Calculations on a silicon-for-tin substitution (site 2 of 2) in AgSn₂Sb₃ (Cc, monoclinic) (substituted fraction x = 1/12) with DFT-PBEsol yield a mean density of states in a window of roughly ±0.4 eV centred on EF of 0.182 states/eV per atom. With DFT-PBEsol, we obtain for a neutral missing iridium atom (site 2 of 2) in Sc₃IrO₆ (R3̄, rhombohedral) (40-atom supercell) (remark: doubtful: two programs disagree under PBEsol) a total spin magnetic moment of the cell of 3 μB. With DFT-PBEsol, we obtain for a (100)-oriented SrCa₂Cu₉ surface (C2/m, monoclinic) (thickness t = 8.4 Å) (remark: doubtful: the k-mesh, or the interpolation on it, may be too coarse) a mean density of states in a window of roughly ±0.2 eV centred on EF of 0.396 states/eV per atom. Calculations on the (100) surface of MgAg2GeS4 (I-4) (11.3 Å film) with HISS yield a theoretical VBM–CBM gap of 2.8 eV. With DFT-r2SCAN, we obtain for a (101)-oriented ZrCr₂Al₄ surface (I4/mmm, tetragonal) (thickness t = 3.9 Å) a γ_surf of 1.7 J m-2. With PET-OMAD-S (machine-learned potential), we obtain for a calcium-for-magnesium substitution (next to 3 Ag, 4 Au, 6 Mg and 1 Rh) in Mg₄RhAu₂Ag (R3̄m, rhombohedral) (substituted fraction x = 1/16) a substitution energy E_sub of 0.3 eV. Calculations on a (110)-oriented surface of LiCdBO₃ (lithium cadmium borate) (P1̄, triclinic) (thickness t = 13.1 Å) with r²SCAN+D3(BJ) yield an E_vac − E_CBM of 2.5 eV. With DFT-PBEsol, we obtain for GaAl₅P₃As₃ (Pm, monoclinic) a theoretical largest Eg near the Fermi energy of 1.232 eV and a theoretical ε(lowest unoccupied) − ε(highest occupied) of 1.232 eV. With BEEF-vdW, we obtain for a neutral missing iridium atom in SrIrRh₂Ga₄ (R3̄m, rhombohedral) (relative to the pure elements, supercell of 32 atoms) (remark: doubtful: it includes the strain energy of another functional's geometry) a defect formation enthalpy ΔHf of 0.6 eV. Calculations on a (110)-oriented TaMoNiAl surface (F4̄3m, cubic) (thickness t = 10.8 Å) with DFT-PBEsol yield a mean density of states in a window of roughly ±0.2 eV centred on EF of 0.816 states/eV per atom. With DFT-r2SCAN, we obtain for MgCd₃Hf₄Bi₄ (Amm2, orthorhombic) a formation energy per atom of -0.2 eV atom⁻¹. Calculations on BaNiSn₂ (R3̄m, rhombohedral) with r²SCAN+rVV10 yield a V/N of 27 Å3/atom.